Crystal  Case  Theory  Remark  Harmonic wavenumber [cm-1]
low-cristobalite SiO₂(101) (single-silanol coverage: 4.9 nm⁻²)  gain peak (mostly the O-H stretch of hydrogen-bonded OH bonded to Si; the lower in wavenumber of 2 such) in the infrared difference spectrum (after less before, reacting groups only, field normal to the surface, 20 cm-1 line width) of the step O-SiMe3* + ZrCp(NMe2)3 → O-Zr(C5H5)(NMe2)2* + SiMe3(NMe2) (earlier: SiMe3(NMe2) binds at O-H and loses NMe2 as HNMe2), supercell cross-section 1.6 nm²  r2SCAN+rVV10  such values missed their lab check in r2SCAN+rVV10; the product may have lower forms  2574